First-principles data

Calculations on B2 La2 N2 Ni1 Rh1 (space group P$\bar{4}$m2, tetragonal) with SCAN yield a density of electronic states g(E) within roughly 0.2 eV on either side of the Fermi level of 0.269 states/eV per atom.
Calculations on Al1 Mo2 W1 (space group Fm$\bar{3}$m, cubic) with r²SCAN-L yield a density of electronic states g(E) within roughly 0.2 eV on either side of the Fermi level of 0.872 states/eV per atom and a Fermi velocity averaged over the Fermi surface of 4.228 10⁵ m/s.
Calculations on Au3 Ru1 (space group Pm$\bar{3}$m, cubic) (on the lattice of RuPt3) with r2SCAN yield a density of electronic states g(E) within roughly 0.2 eV on either side of the Fermi level of 1.167 states/eV per atom, a Fermi velocity averaged over the Fermi surface of 2.879 10⁵ m/s, an orientationally averaged unscreened plasma frequency of 4.649 eV and a direction-averaged ρλ of 8.766 10⁻¹⁶ Ω m².
With HSE06, we obtain for C6 Mg1 N6 O6 Pb2 (space group R$\bar{3}$, rhombohedral) (on the lattice of Ba2MgN6C6O6) an average nearest-neighbour interatomic distance of 1.479 Å and an average of the 9 shortest interatomic distances from the Pb site of 2.853 Å.